First-principles data

Calculations on the (010) FSeTl3 surface (P2_1/m) (4.2 Å thick) with AM05 yield an ionization energy of 3.95 eV.
Calculations on the (010) BeGeN2 surface (Pna2_1) (5.9 Å thick) with r2SCAN meta-GGA yield an ionization energy of 6.26 eV.